amorphous In-Ga-Zn oxide (In:Ga:Zn = 2:1:2), O atom (bonded to 2 In, 1 Ga and 1 Zn at 1.86 to 2.20 Å), defect-free, quenched sample 2 / r2SCAN with semicore states (remark: such values missed their lab check; a learned potential made the glass) / ¹⁷O QCC (C_Q): -2.42 MHz
the reaction Pt(MeCp)(CH3)2* → Pt(CH3)2* + (MeCp)* on Si-terminated PtSi(011) (axes b < a < c) / RPBE//rev-vdW-DF2 (remark: this method puts whole depositions too far uphill; a pose with a barely broken bond is lower) / reaction energy with each species adsorbed separately: -1.12 eV
the gas-phase oxidative addition MoCp(CO)(NO) + CH3CH2I → Mo(C2H5)CpI(CO)(NO) / transition-state theory with Eckart tunneling on ωB97M-V//ωB97X-D3(BJ) (ωB97X-V for some structures) (remark: this method missed its lab check on rates; may be far slower at low pressure; backside and radical paths weren't searched) / log10 k at 100 °C (high-pressure limit, k in cm³ molecule⁻¹ s⁻¹): -17.8 / log10 k at 200 °C (high-pressure limit, k in cm³ molecule⁻¹ s⁻¹): -17.4 / log10 k at 300 °C (high-pressure limit, k in cm³ molecule⁻¹ s⁻¹): -17.1 / log10 k at 400 °C (high-pressure limit, k in cm³ molecule⁻¹ s⁻¹): -16.8
CaSn3 (Pm-3m), r2SCAN structure / r²SCAN (remark: the lattice has imaginary phonons at 295 K in one or more functionals) / ρ₀λ product (constant mean free path approximation): 20.0 ×10⁻¹⁶ Ω m²
antipolar o-Hf0.5Zr0.5O2 (Pbca) with Si substituted at 6.25% of the cation sites, clamped to the polar phase's (001) plane at +3% biaxial strain, in its own lowest orientation, one quasi-random Hf15Zr15Si2O64 cell / HSE06 on r2SCAN+rVV10 geometries (remark: not checked against measurements) / relative phase energy with the monoclinic film taken as zero: 151.7 meV per formula unit
cubic CoSi2 (#225), fluorite-type structure, in compression along [100], other stresses relaxed / r²SCAN / strain perpendicular to both the compression axis and [010] at 0.8% axial shortening: 0.3 % / strain perpendicular to both the compression axis and [010] at 2% axial shortening: 0.8 % / strain perpendicular to both the compression axis and [010] at 4% axial shortening: 1.5 % / strain perpendicular to both the compression axis and [010] at 6% axial shortening: 2.3 % / strain perpendicular to both the compression axis and [010] at 8% axial shortening: 3.1 % / strain perpendicular to both the compression axis and [010] at 10% axial shortening: 3.9 %
Mo-site Cu in the (112)[1-10] symmetric tilt GB of MoSi2 (C11b), 4.89 solute atoms per nm² / PBEsol + Landauer transport (remark: the same calculation in r2SCAN missed its lab check on pure metals' clean boundaries; the functionals differ widely on the added resistance; may not be converged; sensitive to the cell, as the crystal has few channels) / impurity-induced excess boundary resistance (resistance × area): 10.0 fΩ m² / ASR (area-specific resistance): 23.7 fΩ m² / ⟨R⟩, average electron reflection probability: 77.4 % / conductance per area from the Landauer formula: 0.03263 ×10¹⁵ S/m²
Al(acetylacetonate)(CH3)2/CoAl(110) (Al/Co-terminated), acac: acetylacetonate / rev-vdW-DF2 (remark: this method missed its lab check on binding energies) / G_ads (harmonic), 10 Pa, 200 °C: -0.38 eV / G_ads (harmonic), 10 Pa, 300 °C: -0.01 eV / G_ads (harmonic), 10 Pa, 400 °C: 0.35 eV
ZrCl4 on an aminated monoclinic HfO2(001) slab with 3.8 bridging NH2 and 3.8 bridging OH per nm², coverage 0.95 per nm², intact / r2SCAN+rVV10 (remark: the surface is metastable, as it has a lower form) / E_def,surf: 0.96 eV / deformation energy of the adsorbate: 1.37 eV / interaction term of the adsorption energy, with adsorbate and surface in their deformed geometries: -4.72 eV / E_ads,nl (nonlocal dispersion part of the adsorption energy): -0.62 eV / ZPE change on adsorption: 0.03 eV / maximum harmonic frequency of the adsorbate: 422 cm^-1
gas-phase dissociative electron attachment e⁻ + AlHMeCl → AlHMe⁻ + Cl / CCSD(T)//ωB97X-D3(BJ) (remark: not checked against measurements) / 0 K thermochemical threshold energy: 4.22 eV
Si(100) (2×1) surface with two H per dimer, one on each dimer atom, reaction Si-H* + Ru(EtCp)(dmpd) → Si-Ru(EtCp)* + Hdmpd (ligand exchange on a hydrogen-ended surface; dmpd = 2,4-dimethylpentadienyl), 1.18 nm² cell / rev-vdW-DF2//r2SCAN+rVV10 (remark: not checked against measurements) / activation barrier from the adsorbed state: 1.31 eV / ΔE_TS with reactants at infinite separation as reference: 0.75 eV / reverse barrier height with respect to the products in their adsorbed state: 1.32 eV / overall kinetic barrier for reaction and desorption (largest cumulative climb between any state and a later one): 1.50 eV
a-InGaZnO4 (low density, 4.75 g/cc), In atom (bonded to 5 O; 3.44 Å from the defect) at interstitial H (charge -1; as a hydroxyl; nearest metals Ga at 2.5 Å, Zn at 2.7 Å, In at 2.8 Å, In at 3.1 Å and In at 3.1 Å) / HSE06 on r2SCAN geometries (remark: such values missed their lab check, which had only other elements; a learned potential made the glass; metals trap two of the electrons, and in HSE06 such forms are almost never as stable as charge +1; includes a lasting rearrangement of the glass) / ¹¹⁵In nuclear quadrupole coupling constant (C_Q): 386 MHz
In-Ga-Zn oxide (amorphous, 1:3:6 metal atomic ratio), O atom (bonded to 1 In, 1 Ga and 1 Zn; 2.18 Å from the defect) at interstitial H (charge +1; as a hydroxyl; nearest metals Zn at 2.5 Å, Zn at 2.5 Å, Zn at 2.5 Å, In at 2.6 Å and Zn at 3.1 Å) / r²SCAN (remark: such values missed their lab check; a learned potential made the glass) / ¹⁷O QCC (C_Q): 5.49 MHz / η_Q: 0.14
cubic diamond (C), S(C) center / HSE / zero-phonon line for electron capture in charge state +2: 2.76 eV / relaxation energy E_rel (electron capture, initial charge +2): 0.40 eV / average phonon energy for electron capture in charge state +2: 93 meV / S (Huang–Rhys, lower bound) for e⁻ capture at q = +2: 4.3 / classical electron capture barrier for charge state +2: 3.51 eV / emission peak energy for radiative electron capture in charge state +2: 2.36 eV
gas-phase dissociation TiCpBr⁺ → TiBr⁺ + Cp / ωB97M-V//ωB97X-D3(BJ) (remark: not checked against measurements; unsure, as CCSD(T) disagrees) / fragmentation energy at 0 K: 4.66 eV
pristine (100) surface of TiN, reaction [C2H3O2]* + HfCl4 → Cl* + [C2H3O2]HfCl3* at a full inhibitor layer of acetic acid (bound by AcOH → C2H3O2* + ½ H2; 5.6 per nm²), 1.78 nm² cell, gas at 10 Pa / transition-state theory on r2SCAN+rVV10 (remark: not checked against measurements; from a constrained structure, not a true saddle; in the adsorbed product the ligand only bridges to the surface; other bonds change too; with estimated vibrations) / log10 of the net rate per site in s⁻¹ at 150 °C, ignoring competing reactions: -11.5 / log10 of the net rate per site in s⁻¹ at 250 °C, ignoring competing reactions: -9.5 / log10 of the net rate per site in s⁻¹ at 350 °C, ignoring competing reactions: -8.2
pair of neutral Se and Rh atoms in vacuum, lowest electronic state found, head-on collision, by centre-of-mass energy / scalar-relativistic ωB97M-V (remark: not checked against measurements) / internuclear separation at closest approach for E = 1 eV: 1.741 Å / internuclear separation at closest approach for E = 3 eV: 1.677 Å / internuclear separation at closest approach for E = 10 eV: 1.538 Å / internuclear separation at closest approach for E = 30 eV: 1.350 Å / internuclear separation at closest approach for E = 100 eV: 1.111 Å / internuclear separation at closest approach for E = 300 eV: 0.883 Å
α-La3Al11, r2SCAN structure, axes a < b < c / r2SCAN + Boltzmann transport with a constant mean free path (remark: this method missed its lab check; the mean Hall coefficient's sign depends on the scattering that is assumed; the bands' parts of the mean Hall coefficient nearly cancel, so unequal scattering could change even its sign) / ordinary R_H at 295 K (H ∥ a, low-field limit, negative if electron-like): -3.33 ×10⁻¹⁰ m³/C / weak-field ordinary Hall coefficient at 295 K with the magnetic field along the b axis: -0.613 ×10⁻¹⁰ m³/C / ordinary weak-field Hall coefficient at 295 K with the field along the c axis (negative for electron-like carriers): -0.059 ×10⁻¹⁰ m³/C / orientationally averaged weak-field ordinary Hall coefficient at 295 K: -1.33 ×10⁻¹⁰ m³/C
pair of neutral Sc and Os atoms in vacuum, lowest electronic state found, relative to the separate atoms / scalar-relativistic PBE0 (remark: not checked against measurements; lacks spin-orbit coupling, which matters here) / interaction energy ΔE_int at 1 Å: 130.2 eV / interaction energy ΔE_int at 1.1 Å: 77.31 eV / interaction energy ΔE_int at 1.2 Å: 44.85 eV / interaction energy ΔE_int at 1.3 Å: 24.67 eV / interaction energy ΔE_int at 1.4 Å: 12.28 eV / interaction energy ΔE_int at 1.5 Å: 4.936 eV
gas-phase dissociation WCp(CO)⁻ → WCp⁻ + CO / ωB97M-V//ωB97X-D3(BJ) (remark: not checked against measurements; a ground state's spin is unsure; spin-contaminated; the ion may have a lower form) / fragmentation energy at 0 K: 2.50 eV
pair of neutral Ar and Mo atoms in vacuum, lowest electronic state found, relative to the separate atoms / scalar-relativistic Hartree-Fock (remark: not checked against measurements) / interaction energy ΔE_int at 1.2 Å: 60.71 eV / interaction energy ΔE_int at 1.3 Å: 42.41 eV / interaction energy ΔE_int at 1.4 Å: 30.04 eV / interaction energy ΔE_int at 1.5 Å: 21.45 eV / interaction energy ΔE_int at 1.6 Å: 15.42 eV / interaction energy ΔE_int at 1.8 Å: 7.963 eV
N2/monoclinic ZrO2(-111) adsorption system, bare surface, coverage 0.75 per nm², intact / r2SCAN+rVV10 / E_def,surf: 0.02 eV / deformation energy of the adsorbate: 0.00 eV / interaction term of the adsorption energy, with adsorbate and surface in their deformed geometries: -0.39 eV / E_ads,nl (nonlocal dispersion part of the adsorption energy): -0.12 eV / ZPE change on adsorption: 0.04 eV / maximum harmonic frequency of the adsorbate: 2434 cm^-1
OH-terminated SiO2(101) (α-cristobalite, single silanols, 4.9 OH nm⁻²), etch step (*O)3SiF + PF5(g) → (*O)2SiF2 + *OPF4 (PF5 breaking the Si-O back bond), 1.63 nm² cell / r2SCAN+rVV10 (remark: charges from the smooth valence density) / total QTAIM charge of the gas-derived atoms at the transition state: -0.12 e / net Bader charge on the atoms originating from the gas, with the products adsorbed: -0.13 e
single N-for-O substitution in an amorphous oxide with cation composition In:Ga:Zn = 4:1:1, at an O site originally bonded to In at 2.04 Å, In at 2.09 Å, In at 2.12 Å / r²SCAN (remark: a learned potential made the glass; not checked against measurements, and a related check on crystals missed; a single hole may be bound too weakly; one site in one model) / (+/0) thermodynamic transition level below the conduction band edge: 0.40 eV / (0/-) thermodynamic transition level below the conduction band edge: -0.04 eV / (+/0) thermodynamic transition level above the valence band edge: 0.86 eV / (0/-) thermodynamic transition level above the valence band edge: 1.30 eV
C in place of one Ni atom in the top plane of the ferromagnetic Ni(111) surface, C relaxes off the site / BEEF-vdW on rescaled rev-vdW-DF2 geometries (remark: the same calculation in rev-vdW-DF2 missed its lab check on pure metals) / energy of substituting carbon from gaseous CH4 less 2 H2 for nickel, with the removed atom going to ferromagnetic solid nickel: 2.59 eV / seg. energy (ref. like site at depth 4.0 Å, negative favors this site): -0.72 eV
tetragonal LaIr2Ge2 (#129), r2SCAN structure / PBEsol + Boltzmann transport with a constant relaxation time (remark: the same calculation in r2SCAN missed its lab check on Hall coefficients for a constant mean free path; a component's sign depends on the scattering that is assumed; so anisotropic that a polycrystal's value can lie far from the mean) / ordinary R_H at 295 K (H ∥ a, low-field limit, negative if electron-like): 5.28 ×10⁻¹⁰ m³/C / ordinary weak-field Hall coefficient at 295 K with the field along the c axis (negative for electron-like carriers): 0.037 ×10⁻¹⁰ m³/C / orientationally averaged weak-field ordinary Hall coefficient at 295 K: 3.53 ×10⁻¹⁰ m³/C
gas-phase dissociative electron attachment e⁻ + InH2(NEtMe) → InH(NEtMe) + H⁻ / B2GP-PLYP-D3(BJ)//ωB97X-D3(BJ) (remark: not checked against measurements) / 0 K thermochemical threshold energy: 2.43 eV
aqueous-phase acidic hydrolysis of the silicon–nitrogen bond by H3O⁺ in silicon nitride modeled as the Si(OH)3-NH2 cluster, 3 further explicit waters, etchant at 1 mol/L, an alternative to the lowest path found, associative path / ωB97M-V/SMD//B3LYP-D4 (remark: this method missed its lab check; ωB97M-V's Si-N barriers are far below those from measured etch rates) / ΔG‡(25 °C, largest rise from reactants or any earlier minimum): 30.0 kJ/mol
substitutional Ga on the N site (Ga_N) in freestanding monolayer h-BN / rev-vdW-DF2 (remark: the conduction band edge is a weakly bound state; such values missed their lab check) / (+/0) thermodynamic transition level below the conduction band edge: 3.49 eV / (0/-) thermodynamic transition level below the conduction band edge: 0.56 eV
Ge–H bond scission by OH⁻(aq) in the Ge(GeH3)(OH)2-H cluster model of germanium, 3 further explicit waters, etchant at 1 mol/L, associative path / PBE0-D3(BJ)/SMD//B3LYP-D4 (remark: this method missed its lab check; ωB97M-V's barriers for Ge and SiGe are far above those from measured etch rates) / ΔG‡(25 °C, largest rise from reactants or any earlier minimum): 94.0 kJ/mol / per-bond log10 TST rate (rate in s⁻¹) for 1 M etchant at T = 25 °C: -3.7
amorphous-phase Ga2O3, Ga atom (bonded to 4 O; 3.96 Å from the defect) at an O vacancy holding one H (charge -1; as H on metal; the missing O was bonded to 3 Ga; nearest metals Ga at 1.6 Å, Ga at 1.9 Å, Ga at 2.4 Å, Ga at 3.2 Å and Ga at 3.5 Å) / r²SCAN (remark: such values missed their lab check; a learned potential made the glass; metals trap two of the electrons, and in HSE06 such forms are almost never as stable as charge +1) / ⁷¹Ga NMR quadrupolar coupling parameter C_Q: -12.8 MHz / η_Q: 0.45
polar orthorhombic (Pca21) HfO2 with Sc on 6.25% of the cation sites and compensating vacancies on 1.56% of the O sites, (111) film at +2% biaxial strain, one quasi-random Hf30Sc2O63 cell, single domain, axis 1 the long one and 3 along the polarization as counted from fluorite / GGA-PBEsol (remark: not checked against measurements) / elastic stiffness C11: 304 GPa / elastic stiffness C22: 368 GPa / elastic stiffness C33: 373 GPa / elastic stiffness C23: 114 GPa / elastic stiffness C13: 84 GPa / elastic stiffness C12: 111 GPa